DFT results

trigonal BiMg2BaSb (space group P3m1), temperature: 300, bands: hse06, carriers: electrons, doping: 19; phonons at Γ and the response to a field (r2SCAN); static dielectric constant used in AMSET: 15.4; effective PO phonon energy ħω_PO: 19 meV
TlV3O9 (space group Cc); r2SCAN+rVV10; computed direct band gap: 2.63 eV
chalcopyrite BeSiAs2; r2SCAN meta-GGA; lattice thermal conductivity along the most conductive direction at room temperature (BTE, r2SCAN): 124.89 W m⁻¹ K⁻¹; r2SCAN gain in phonon thermal conductivity at room temperature with all elements monoisotopic: 1.0 %
rhombohedral Li4C4Bi (space group R-3m); r2SCAN meta-GGA; bulk modulus: 70 GPa
orthorhombic Ag3Y (space group Pmmn), spin-orbit: if heavy; r2SCAN meta-GGA; phonon-limited resistivity at room temperature along the most conductive direction (r2SCAN, with any spin-orbit correction): 12.86 μΩ cm; ρ_max/ρ_min over directions (r2SCAN, SOC-corrected where applicable): 1.82; electrical resistivity due to phonon scattering at 77 K in the Ziman approximation, using r2SCAN with any correction for spin-orbit interaction: 3.33 μΩ cm; relative increase in electron-phonon resistivity with temperature at room temperature in r²SCAN (spin-orbit correction included, if any): 0.345 % per K; Drude relaxation time at room temperature: 15.0 fs; ħω_p (r²SCAN): 4.48 eV
rhombohedral Cr2MnNiO6 (space group R3), temperature: 300; r2SCAN+U (remark: without scattering by spins); largest principal value of the r2SCAN+U BTE lattice thermal conductivity tensor at room temperature: 27.83 W m⁻¹ K⁻¹; κ_l,avg (300 K, isotopically pure, BTE, r²SCAN+U): 27.03 W m⁻¹ K⁻¹; a-axis lattice thermal conductivity κ_lat at room temperature (r2SCAN+U, phonon BTE): 25.94 W m⁻¹ K⁻¹; lattice thermal conductivity along the b axis at room temperature (BTE, r2SCAN+U): 25.94 W m⁻¹ K⁻¹; phonon thermal conductivity in the c direction at room temperature from the BTE with r2SCAN+U force constants: 27.83 W m⁻¹ K⁻¹
cubic Nd3CaTe4 (space group Pm-3m); r2SCAN meta-GGA; G: 28 GPa; elastic modulus: 72 GPa
hexagonal GaCu2Ca (space group P6_3/mmc), element: Ga; r2SCAN, harmonic; lowest zone-center optical phonon frequency from r2SCAN (imaginary modes shown as negative): 47 cm^-1; highest optical phonon frequency at the Gamma point calculated with r2SCAN without LO/TO splitting: 238 cm^-1; r2SCAN frequency of the softest cell-doubling mode (imaginary shown as negative): 29 cm^-1; frequency of the most unstable phonon mode from r2SCAN (negative, or 0 if all modes are stable): 0 cm^-1; maximum phonon frequency (r2SCAN): 263 cm^-1; average phonon frequency (r2SCAN): 148 cm^-1